When the (110) facet of GaNNi3 (space group Pm-3m) (spin polarization neglected) is calculated with r2SCAN, the work function is 4.75 eV.

When the (021) surface of Ce2Ni4Al3 (space group Cmce) (no spin) is calculated with r2SCAN, the work function is 2.95 eV.

We ran r2SCAN on the (101) facet of Ga2Mg4N (space group I41/amd) and found that its work function is 3.27 eV.

We ran r2SCAN on the (112) surface of Ni6SnSb (space group P4/mmm) (no spin) and found that its work function is 4.71 eV.